In3AgP2Se2 [P-4m2, tetragonal], electron carriers by r2SCAN with spin–orbit coupling (remark: The undoped crystal's own electrons and holes change the coefficient by 10 μV/K or more up to 10¹⁸ per cm³ at 900 K, and the second set's often at heavier doping and lower temperature too. Those values hang on the gap, and on giving electrons and holes the same relaxation time. r2SCAN usually makes a gap too narrow. HSE06 gives these bands a gap of 0.92 eV) => Seebeck coefficient α for a doping density of 1e+18/cm³ at room temperature -168 μV K⁻¹, Seebeck coefficient α for a doping density of 1e+19/cm³ at room temperature -55 μV K⁻¹
BiSeBr [Pnma, orthorhombic] by r2SCAN+rVV10 and r2SCAN => most intense Raman peak 188 1/cm, % of total integrated Raman intensity in the dominant peak 37, differential Raman cross section per unit volume of the strongest line 6100 ×10⁻⁹ per cm per sr, spectrally integrated Raman efficiency (all bands) 16000 ×10⁻⁹ per cm per sr, Tr(ε_∞)/3 7.97
LuLaO3 [R-3, rhombohedral] by r²SCAN => lanthanum phonon band centre 135 1/cm, lutetium phonon band centre 136 1/cm, oxygen phonon band centre 366 1/cm
alpha-TaBiO4 by r²SCAN => per-axis rms displacement of Bi atoms from equilibrium at 298 K 0.083 Å, per-axis rms displacement of Ta atoms from equilibrium at 298 K 0.063 Å, per-axis rms displacement of O atoms from equilibrium at 298 K 0.094 Å
anatase TiO2 [I4_1/amd, tetragonal], hole-type charge carriers by HSE06 with spin–orbit coupling => Seebeck coefficient α for a doping density of 1e+18/cm³ at 600 K 783 μV K⁻¹, Seebeck coefficient α for a doping density of 1e+19/cm³ at 600 K 585 μV K⁻¹, Seebeck coefficient α for a doping density of 1e+20/cm³ at 600 K 389 μV K⁻¹, Seebeck coefficient α for a doping density of 1e+21/cm³ at 600 K 207 μV K⁻¹
Li12Na2KCsSi4O16 [I4/m, tetragonal] by r²SCAN (remark: without LO-TO splitting) => ω_max(Γ) 946 1/cm
MgHgCd2Se4 [I-42m] by r2SCAN with spin–orbit coupling (remark: The undoped crystal's own electrons and holes change the coefficient by 10 μV/K or more up to 10¹⁸ per cm³ at 900 K, and the second set's often at heavier doping and lower temperature too. Those values hang on the gap, and on giving electrons and holes the same relaxation time. r2SCAN usually makes a gap too narrow. HSE06 gives these bands a gap of 1.50 eV) => undoped thermopower S at 600 K with relaxation time inversely proportional to the DOS -874 μV K⁻¹, undoped thermopower S at 900 K with relaxation time inversely proportional to the DOS -575 μV K⁻¹
Ta5Ni4P4 [I4/m] by r²SCAN => sum of the elastic compliance constants s11 and s12 at 0 K 2.55 1/TPa, elastic compliance S13 at 0 K -1.10 1/TPa, elastic compliance S33 at 0 K 3.53 1/TPa
C10H8MnN6O4S2 [P-1, triclinic] by r2SCAN+rVV10 (remark: without LO-TO splitting) => ω_max(Γ) 3232 1/cm
KSmS2 [R-3m] by r2SCAN+rVV10 and r2SCAN => average LO phonon energy 36 meV
CeMnAs2O8 [I-4m2, tetragonal], at 300 K by r2SCAN+U => phonon thermal conductivity (κ_ph) 2.5 W/(m·K), isotopically pure lattice thermal conductivity 2.5 W/(m·K), phonon thermal conductivity κ_ph in grains of size 100 nm 2.2 W/(m·K), phonon thermal diffusivity 1.1 mm²/s, C_V 2.42 MJ/(m³ K), C_v-weighted anharmonic phonon linewidth as % of frequency 3.5
Zn2Ca [Imma, orthorhombic] by r²SCAN => plasma frequency 4.7 eV, Fermi velocity v_F (rms) 0.62 ×10⁶ m/s, spin-summed Fermi-level DOS 0.45 per eV per atom, electron–phonon coupling constant λ 0.38, transport electron-phonon coupling constant 0.39, median phonon energy weighted by α_tr²F(ω)/ω 13 meV
beta-Ba3YB3O9, hole-type charge carriers by HSE06 with spin–orbit coupling (remark: The holes are so heavy that they may hop rather than move in bands, which the calculation assumes) => Seebeck coefficient α for a doping density of 1e+18/cm³ at room temperature 760 μV K⁻¹, Seebeck coefficient α for a doping density of 1e+19/cm³ at room temperature 562 μV K⁻¹, Seebeck coefficient α for a doping density of 1e+20/cm³ at room temperature 363 μV K⁻¹, Seebeck coefficient α for a doping density of 1e+21/cm³ at room temperature 164 μV K⁻¹
orthorhombic CrLuO3, at 600 K by r2SCAN+U => cutoff frequency for 50% of the phonon heat transport in 100 nm grains 72 1/cm, cutoff frequency for 90% of the phonon heat transport in 100 nm grains 317 1/cm
wolframite-type MgWO4 [P2/c], holes by HSE06 with spin–orbit coupling => highest power factor normalised by the relaxation time at room temperature 24 ×10¹⁰ W/(m K² s), highest power factor normalised by the relaxation time at 600 K 37 ×10¹⁰ W/(m K² s), highest power factor normalised by the relaxation time at 900 K 38 ×10¹⁰ W/(m K² s)
type-II clathrate Ge [Fd-3m, cubic] by r²SCAN => orientation-averaged linear CTE (100 K) 3.0 10⁻⁶/K, orientation-averaged linear CTE (200 K) 5.7 10⁻⁶/K, orientation-averaged linear CTE (300 K) 6.5 10⁻⁶/K, orientation-averaged linear CTE (400 K) 6.8 10⁻⁶/K, orientation-averaged linear CTE (500 K) 7.0 10⁻⁶/K, orientation-averaged linear CTE (700 K) 7.1 10⁻⁶/K; vs experimental value: Ge (cubic, Fd-3m): linear thermal expansion coefficient = 6.1 10⁻⁶/K